{"formula": "monoclinic Hf3GeO8", "sg": "P2, no. 3", "xc": "r²SCAN", "lowest photon energy hν with α ≥ 10 μm⁻¹ [eV]": 5.340, "spectral reflectance at 589 nm [%]": 12.79, "refractive index at a wavelength of 589 nm": 2.114, "optical constant k at λ = 589 nm": 0.000, "refractive index at a wavelength of 193 nm": 2.986, "optical constant k at λ = 193 nm": 0.676}
{"formula": "cubic Hf4Co7Ge6", "sg": "Im-3m, no. 229", "case": "W-for-Hf substitution (W_Hf), 1/8 substitution", "xc": "r²SCAN", "remark": "doubtful: the cells may be in different spin or electronic states, so their differences needn't come from the stated change", "electronic DOS in a window of about ±0.4 eV centered on the Fermi energy [states/eV per atom]": 0.419}
{"formula": "rhombohedral RhPd3Te6", "sg": "R3, no. 146", "case": "Ni-for-Pd substitution (Ni_Pd) (site 2 of 3), 1/12 substitution", "xc": "MACE-MPA-0 (machine-learned potential)", "substitutional energy [eV]": 0.5}
{"formula": "rhombohedral Ag3Cu7", "sg": "R-3m, no. 166", "case": "Mg-for-Ag substitution (Mg_Ag) (next to 9 Ag and 3 Cu), with 16.7% magnesium", "xc": "r2SCAN+SOC", "electronic DOS in a window of about ±0.4 eV centered on the Fermi energy [states/eV per atom]": 0.282}
{"formula": "tetragonal Sc3Ir2Ni", "sg": "P4/mmm, no. 123", "case": "(101) face, slab thickness = 6.0 Å", "xc": "r²SCAN", "average nearest-neighbor distance [angstrom]": 2.545, "film thickness (nucleus to nucleus) [angstrom]": 5.308, "closest atom–atom distance [angstrom]": 2.289}
{"formula": "PbGeI4", "sg": "C2/m", "case": "sheet, 1 layer", "xc": "HSE", "ionization energy [eV]": 6.6}
{"formula": "tetragonal RuPt", "sg": "P4/nmm, no. 129", "xc": "GGA-PBEsol", "average volume per atom [Å³ per atom]": 14}
{"formula": "monoclinic pentavanadium octasulfide", "sg": "C2/m, no. 12", "case": "Zn-for-S substitution (Zn_S) (site 2 of 3), 1/16 substitution", "xc": "GGA-PBEsol", "substitutional energy [eV]": 1.9}
{"formula": "rhombohedral K4HgP2", "sg": "R-3m, no. 166", "case": "(11-20) face, slab thickness = 8.4 Å", "xc": "PET-OMat-S (machine-learned potential)", "surface energy [J m-2]": 0.3}
{"formula": "monoclinic zinc molybdate", "sg": "P2/c, no. 13", "case": "vanadium-for-Zn substitution, 1/4 substitution", "xc": "GGA-PBEsol", "substitutional energy [eV]": -1.4}
{"formula": "monoclinic CaGa4O7", "sg": "C2/c, no. 15", "case": "Ge-for-Ga substitution (Ge_Ga) (site 1 of 2), 1/8 substitution", "xc": "MACE-MPA-0 (machine-learned potential)", "substitutional energy [eV]": 1.4}
{"formula": "monoclinic Co3Se4O10Cl2", "sg": "C2/m, no. 12", "case": "In-for-Co substitution (In_Co) (site 1 of 2), 1/6 substitution", "xc": "GGA-PBEsol", "theoretical energy of the lowest unoccupied state relative to the highest occupied state [eV]": 0.000}
{"formula": "hexagonal TaZn2", "sg": "P6_3/mmc, no. 194", "case": "Hg-for-Zn substitution (Hg_Zn) (6-fold site), 1/24 substitution", "xc": "GGA-PBEsol", "substitutional energy [eV]": 0.9}
{"formula": "HfVS2Se2", "case": "neutral vacant S site (Va_S) (next to 1 Hf and 2 V) in a sheet, 36 atoms/cell", "xc": "GGA-PBEsol", "electronic DOS in a window of about ±0.4 eV centered on the Fermi energy [states/eV per atom]": 0.433, "spin polarization near the Fermi level [%]": 43.73, "net spin magnetic moment per cell [Bohr magnetons]": 7.834, "maximum spin magnetic moment on a single atom [Bohr magnetons]": 1.309}
{"formula": "cubic CuSnSb", "sg": "F-43m, no. 216", "xc": "GGA-PBEsol", "average volume per atom [Å³ per atom]": 22}
{"formula": "BaSr2Zn", "sg": "P4mm", "xc": "r2SCAN+SOC", "electronic DOS in a window of about ±0.4 eV centered on the Fermi energy [states/eV per atom]": 0.998}